[MACE-MPA-0 (machine-learned potential)] Pt4Au3Sn (space group #139): Hill shear modulus = 36.05 GPa, modulus of elasticity (Hill average) = 101.1 GPa, elastic tensor component C11 = 208.8 GPa, elastic tensor component C12 = 149.3 GPa, elastic tensor component C13 = 157.5 GPa, elastic tensor component C33 = 198.6 GPa
[HSE06] Zr3Co3Zn2Hg (space group #38), (001) plane strained biaxially by -1.5%: net magnetic moment μ = 0.38 μB per atom